Simulation summary

At the DFT (r2SCAN) level, Cl6SnSr (Fm-3m, No. 225) (remark: doubtful) shows a reciprocal of the direction-averaged inverse hole effective mass of 2.273 m0.
At the DFT (r2SCAN) level, ordered Ga2.5Al0.5NP2 (P3m1, No. 156) (+0.8% biaxial strain in the (11-20) plane) (remark: without LO-TO splitting) shows a highest-frequency Γ mode without LO–TO splitting of 631 cm-1.
At the HSE06+D3 level, AsCaClMg (R-3m, No. 166) shows a frequency of the lowest Γ-point optical mode (negative values denote imaginary frequencies) of 65.42 cm-1.
At the MACE-MPA-0 (machine-learned potential) level, WRu3 (Pmmn) shows a cell volume per atom of 14.5 Å³ per atom.
At the DFT (r2SCAN) level, Mg2O7SrZr2 (Imm2, No. 44) shows a cell volume per atom of 12.6 Å³ per atom.
According to DFT (r2SCAN), ordered Sn0.5Si0.5O2 (I-4, No. 82) (+1.5% biaxial strain in the (001) plane) has a cell volume per atom of 18.2 Å³ per atom.
At the hybrid DFT (HSE06) level, AgBSeTe (I212121, No. 24) (remark: doubtful: the cell and its end members may not have kept one structure) shows a mixing enthalpy with respect to I-42d AgBSe2 and I-42d AgBTe2 of 7.713 meV per atom.
At the SevenNet-0+D3(BJ) (machine-learned potential) level, CsNO2 (caesium nitrite) (C2, No. 5) shows a ΔH_f of -1.08 eV per atom. In the lab, CsNO2 (Pm-3m) shows a formation enthalpy of -85 kcal/mol (298 K).
At the mBEEF level, ordered RbLiMg0.5Zn0.5Se2 (C222, No. 21) shows a ΔH_f of -1.33 eV per atom.
According to evGW0@r2SCAN, Mg2SSe (R-3m) (+1% biaxial strain in the (0001) plane, other dimensions held) has a calculated band gap E_g of 3.61 eV.
According to DFT (r2SCAN), Cr5Cu (Cmmm, No. 65) has a density of 7.864 g/cc, a mean nearest-neighbour (NN) spacing of 2.431 angstrom, a lattice parameter along the a axis of 3.973 angstrom, a length of lattice vector b of 11.87 angstrom, a lattice constant c of 2.896 angstrom and an average distance from the Cr site to its first coordination shell of 2.596 angstrom.
At the SG4 level, AgMgSr2 (P4/mmm, No. 123) (remark: doubtful) shows a ⟨v_F⟩ of 4.039 10⁵ m/s.
According to DFT-PBEsol, Ru3Zn (P4/mmm, No. 123) has a ΔH_f of 0.10 eV per atom.
According to DFT-PBEsol, InCdGaF6 (P312) (+1.2% biaxial strain in the (0001) plane) has a frequency of the lowest Γ-point optical mode (negative values denote imaginary frequencies) of 54.48 cm-1, an orientationally averaged electronic relative permittivity ε_r,∞ of 2.837, an orientationally averaged refractive index in the long-wavelength limit of 1.685 and an optical birefringence (extraordinary minus ordinary) of -0.003.
According to CHGNet 0.3.0+D3(BJ) (machine-learned potential), MoO8SnY2 (I-4, No. 82) has a frequency of the lowest Γ-point optical mode (negative values denote imaginary frequencies) of -73.80 cm-1.
At the DFT-PBEsol level, KO2Ta (P63/mmc, No. 194) shows a calculated direct band gap of 1.006 eV.
According to PET-MAD-S 1.6+D3(BJ) (machine-learned potential), full-Heusler AlFe2Ta (at 4 GPa) has a Tr(κ_L)/3 at room temperature of 44.04 W/m-K and a directionally averaged lattice thermal conductivity at room temperature without isotope scattering of 44.81 W/m-K.
According to PBE0, As4B4InN (R3m, No. 160) (+1.2% biaxial strain in the (10-10) plane) has a calculated direct band gap of 1.478 eV, a ΔE vs. the undeformed cell of 4.260 meV per atom and an average in-plane stress (tensile positive) of 3.962 GPa.
According to r2SCAN+D4, Al2CaCu4 (I4/mmm, No. 139) (on the lattice of CaMg2Cu4) has a density of electronic states g(E) within roughly 0.2 eV on either side of the Fermi level of 0.318 states/eV per atom.
According to mBEEF, CaAl2C2 (P-3m1) (-3.6% biaxial strain in the (0001) plane, other dimensions held) has a ΔE vs. the undeformed cell of 44.62 meV per atom and an average in-plane stress (tensile positive) of -16.36 GPa.
According to rVV10, Ga3Hf2Nb3Ti3Zr (Cmm2, No. 35) (remark: doubtful: it includes the strain energy of another functional's geometry) has a ΔH_f of -0.22 eV per atom.
According to AM05, FeRuSiZr (F-43m, No. 216) (remark: without LO-TO splitting) has a highest-frequency Γ mode without LO–TO splitting of 282 cm-1.
According to PET-OMat-S+D3(BJ) (machine-learned potential), GeMoN4Na2 (I-4, No. 82) has a bulk modulus B of 84 GPa.
According to DFT-PBEsol, AgCu2Ir (P4/mmm, No. 123) has a frequency of the lowest Γ-point optical mode (negative values denote imaginary frequencies) of 89.65 cm-1.